crystal; symmetry; case; method; remark; result
copper(II) metasilicate; Pmma, no. 51; under uniaxial strain of +3% in the [010] direction; PET-OMat-S+D3(BJ) (machine-learned potential); "not the ground state; without LO-TO splitting"; ω_max(Γ) 961 cm^-1
ordered In₀.₅Ga₀.₅S₀.₅Se₀.₅; C2/m, no. 12; -; LDA; doubtful: it relaxed to a cell whose proportions differ from the given one's by over 8%; mean atomic volume 22.5 Å³ per atom